First-principles data

crystal	space group	case	method	remark	result
monoclinic HfO2	P21/c, no. 14	In(Hf)-Nb(Hf) pair, charge +1, spin 1/2, about C1 symmetry, nucleus: O with 3 Hf at 2.04 to 2.19 Å, 2.71 Å from the atom with the most spin	r2SCAN on HSE06 geometries	in a test radical the isotropic part was over 25% off the all-electron value	isotropic ¹⁷O hyperfine constant A_iso -14.0 MHz; anisotropic ¹⁷O hyperfine coupling constant b (A∥ = a + 2b) -13.0 MHz
α-Al2O3	R-3c, no. 167	W(i), charge +2, spin 1, about S6 symmetry, nucleus: O with 4 Al at 1.89 to 2.17 Å and 1 W at 2.08 Å, 2.08 Å from the atom with the most spin, mean of 6 alike	r2SCAN on HSE06 geometries	in a test radical the isotropic part was over 25% off the all-electron value	isotropic ¹⁷O hyperfine constant A_iso -3.12 MHz; anisotropic ¹⁷O hyperfine coupling constant b (A∥ = a + 2b) 2.48 MHz
ordered Hf0.5Zr0.5O2	Pc, no. 7	C(O)-F(O) pair, polar orthorhombic phase, Hf and Zr in alternate (001) planes, charge 0, spin 1/2, on the O site with 1 Hf and 2 Zr at a mean 2.11 Å and the O site with 2 Hf and 2 Zr at a mean 2.19 Å, about C1 symmetry, nucleus: O with 2 Zr at 2.13 to 2.25 Å and 2 Hf at 2.15 to 2.25 Å, 2.55 Å from the atom with the most spin	HSE06 hybrid DFT	this charge is never the stable one	isotropic ¹⁷O hyperfine constant A_iso -29.5 MHz; anisotropic ¹⁷O hyperfine coupling constant b (A∥ = a + 2b) -9.09 MHz; ¹⁷O NQCC -1.18 MHz; EFG asymmetry (V_xx − V_yy)/V_zz 0.79; Voronoi atomic spin population ρ 0.059 electrons; spin-up minus spin-down s occupation in the atom's PAW sphere 0.004 electrons
MgO	Fm-3m, no. 225	Li(Mg)-Na(Mg) pair, charge 0, spin 1, about C2v symmetry, nucleus: O with 4 Mg at 2.03 to 2.15 Å and 1 Na at 2.27 Å, with the most spin, mean of 2 alike	PBEsol on HSE06 geometries	HSE06, which gave the structure, may spread the hole too far	isotropic ¹⁷O hyperfine constant A_iso -7.43 MHz; anisotropic ¹⁷O hyperfine coupling constant b (A∥ = a + 2b) -27.3 MHz; ¹⁷O NQCC -6.77 MHz; Voronoi atomic spin population ρ 0.427 electrons
4H-SiC	P63mc, no. 186	C(Si)-O(C) pair, 4H polytype, charge +1, spin 1/2, on the hexagonal site of C and the quasi-cubic site of Si, about Cs symmetry, nucleus: O with 3 Si at 1.83 Å, part of the defect, 2.79 Å from the atom with the most spin	DD-PBE0 on HSE06 geometries	-	isotropic ¹⁷O hyperfine constant A_iso -35.4 MHz; anisotropic ¹⁷O hyperfine coupling constant b (A∥ = a + 2b) -1.33 MHz; ¹⁷O NQCC 6.62 MHz; Voronoi atomic spin population ρ 0.018 electrons
α-quartz SiO2	P3221	Pb on Si's site, charge -1, spin 1/2, about C1 symmetry, nucleus: O with 2 Si at 1.62 Å, 3.28 Å from the atom with the most spin	HSE06 hybrid DFT	-	isotropic ¹⁷O hyperfine constant A_iso -9.02 MHz; anisotropic ¹⁷O hyperfine coupling constant b (A∥ = a + 2b) -1.02 MHz; ¹⁷O NQCC -5.47 MHz; EFG asymmetry (V_xx − V_yy)/V_zz 0.26; Voronoi atomic spin population ρ 0.015 electrons; spin-up minus spin-down s occupation in the atom's PAW sphere 0.001 electrons
antiferrodistortive SrTiO3	-	Au(Ti), charge -2, spin 1/2, about C1 symmetry, nucleus: O with 1 Ti at 1.84 Å, 1 Au at 2.10 Å and 4 Sr at 2.59 to 2.97 Å, 2.1 Å from the atom with the most spin, mean of 4 alike	HSE06 hybrid DFT	this charge is never the stable one; some of the distortion may be the host's own	isotropic ¹⁷O hyperfine constant A_iso -80.0 MHz; anisotropic ¹⁷O hyperfine coupling constant b (A∥ = a + 2b) -13.8 MHz; ¹⁷O NQCC -3.67 MHz; EFG asymmetry (V_xx − V_yy)/V_zz 0.08; Voronoi atomic spin population ρ 0.086 electrons; spin-up minus spin-down s occupation in the atom's PAW sphere 0.009 electrons
HfSiO4	I41/amd, no. 141	Co(Hf), charge -1, spin 2, about C2v symmetry, nucleus: O with 1 Si at 1.62 Å, 1 Hf at 2.10 Å and 1 Co at 2.12 Å, 2.12 Å from the atom with the most spin, mean of 2 alike	PBEsol on HSE06 geometries	-	isotropic ¹⁷O hyperfine constant A_iso -12.3 MHz; anisotropic ¹⁷O hyperfine coupling constant b (A∥ = a + 2b) -5.98 MHz; ¹⁷O NQCC 3.35 MHz; Voronoi atomic spin population ρ 0.139 electrons
zircon-type ZrSiO4	-	H(i)-H(i) pair, charge -1, spin 1/2, about C1 symmetry, nucleus: O with 1 Si at 1.61 Å and 2 Zr at 2.22 to 2.23 Å, 2.23 Å from the atom with the most spin	HSE06 hybrid DFT	this charge is never the stable one	isotropic ¹⁷O hyperfine constant A_iso 5.27 MHz; anisotropic ¹⁷O hyperfine coupling constant b (A∥ = a + 2b) -0.86 MHz; Voronoi atomic spin population ρ 0.021 electrons; spin-up minus spin-down s occupation in the atom's PAW sphere -0.001 electrons; local p-channel spin population (PAW-sphere projection) -0.004 electrons
anatase TiO2	I41/amd	Co on Ti's site, charge +2, spin 3/2, about C1 symmetry, nucleus: O with 1 Co at 1.85 Å and 2 Ti at 1.97 Å, 1.85 Å from the atom with the most spin	DD-PBE0 on HSE06 geometries	a lower, rearranged state exists	isotropic ¹⁷O hyperfine constant A_iso -2.28 MHz; anisotropic ¹⁷O hyperfine coupling constant b (A∥ = a + 2b) 2.56 MHz; ¹⁷O NQCC -6.29 MHz; Voronoi atomic spin population ρ 0.038 electrons
monoclinic ZrO2	-	Mg(Zr)-N(O) pair, charge 0, spin 1/2, on the O site with 3 Zr at a mean 2.09 Å, about C1 symmetry, nucleus: O with 1 N at 1.37 Å, 1 Mg at 2.16 Å and 1 Zr at 2.22 Å, 1.37 Å from the atom with the most spin	r2SCAN on HSE06 geometries	in a test radical the isotropic part was over 25% off the all-electron value	isotropic ¹⁷O hyperfine constant A_iso -31.4 MHz; anisotropic ¹⁷O hyperfine coupling constant b (A∥ = a + 2b) -32.7 MHz
wurtzite AlN	P63mc, no. 186	Li(Al)-O(N) pair, charge +1, spin 1, about Cs symmetry, nucleus: O with 3 Al at 1.87 to 1.88 Å and 1 Li at 1.94 Å, part of the defect, 3.45 Å from the atom with the most spin	PBEsol on HSE06 geometries	-	isotropic ¹⁷O hyperfine constant A_iso 0.24 MHz; anisotropic ¹⁷O hyperfine coupling constant b (A∥ = a + 2b) 0.19 MHz; ¹⁷O NQCC 2.40 MHz; Voronoi atomic spin population ρ 0.004 electrons
InGaZnO4	P2/m, no. 10	N(i), Ga and Zn ordered in rows, charge 0, spin 1/2, about Cs symmetry, nucleus: O with 1 Zn at 1.99 Å and 3 In at 2.13 to 2.18 Å, 3.84 Å from the atom with the most spin, mean of 2 alike	PBEsol on HSE06 geometries	-	isotropic ¹⁷O hyperfine constant A_iso -4.82 MHz; anisotropic ¹⁷O hyperfine coupling constant b (A∥ = a + 2b) -2.09 MHz; ¹⁷O NQCC 0.92 MHz; Voronoi atomic spin population ρ 0.013 electrons
beta-Ga2O3	C2/m	Ca on Ga's site next to Fe on Ga's site, charge -1, spin 5/2, on the Ga site with 6 O at a mean 2.00 Å and the Ga site with 6 O at a mean 2.00 Å, about C1 symmetry, nucleus: O with 2 Ga at 1.83 to 1.85 Å and 1 Fe at 1.99 Å, 1.99 Å from the atom with the most spin	PBEsol on HSE06 geometries	-	isotropic ¹⁷O hyperfine constant A_iso -17.2 MHz; anisotropic ¹⁷O hyperfine coupling constant b (A∥ = a + 2b) -1.54 MHz; ¹⁷O NQCC 5.75 MHz; Voronoi atomic spin population ρ 0.125 electrons
rutile GeO2	P42/mnm	Si on Ge's site next to a vacancy of O, charge +1, spin 1/2, about C2v symmetry, nucleus: O with 3 Ge at 1.87 to 1.93 Å, 1.87 Å from the atom with the most spin	PBEsol on HSE06 geometries	this charge is never the stable one	isotropic ¹⁷O hyperfine constant A_iso -148 MHz; anisotropic ¹⁷O hyperfine coupling constant b (A∥ = a + 2b) -14.1 MHz; ¹⁷O NQCC 8.80 MHz; Voronoi atomic spin population ρ 0.101 electrons
bixbyite In2O3	Ia-3	Ir on In's site, charge +3, spin 3/2, on the In site with 6 O at a mean 2.18 Å, about S6 symmetry, nucleus: O with 1 Ir at 1.93 Å and 3 In at 2.27 to 2.38 Å, 1.93 Å from the atom with the most spin, mean of 6 alike	r2SCAN on HSE06 geometries	in a test radical the isotropic part was over 25% off the all-electron value	isotropic ¹⁷O hyperfine constant A_iso -7.13 MHz; anisotropic ¹⁷O hyperfine coupling constant b (A∥ = a + 2b) 4.49 MHz
rutile SnO2	P42/mnm, no. 136	Ru(Sn), charge 0, spin 1, about D2h symmetry, nucleus: O with 1 Ru at 1.99 Å and 2 Sn at 2.10 Å, 1.99 Å from the atom with the most spin, mean of 2 alike	PBEsol on HSE06 geometries	-	isotropic ¹⁷O hyperfine constant A_iso 0.69 MHz; anisotropic ¹⁷O hyperfine coupling constant b (A∥ = a + 2b) -5.85 MHz; ¹⁷O NQCC 6.02 MHz; Voronoi atomic spin population ρ 0.110 electrons
cubic Y2O3	Ia-3	Bi on Y's site, charge -3, spin 1/2, on the Y site with 6 O at a mean 2.28 Å, about C1 symmetry, nucleus: O with 3 Y at 2.13 to 2.25 Å, 2.85 Å from the atom with the most spin	PBEsol on HSE06 geometries	this charge is never the stable one	isotropic ¹⁷O hyperfine constant A_iso -43.1 MHz; anisotropic ¹⁷O hyperfine coupling constant b (A∥ = a + 2b) -9.98 MHz; ¹⁷O NQCC -1.32 MHz; Voronoi atomic spin population ρ 0.085 electrons